Calculated properties

Within HSE06@PBE, Ba₃Sn₂As₄ (P2₁/c) is found to have a calculated energy gap of 1.19 eV.
Pb6S3Se2Te (P2/m) (-3% uniaxial strain along [100], other dimensions held) was studied in DFT-LDA, where its calculated energy gap equals 0.00 eV.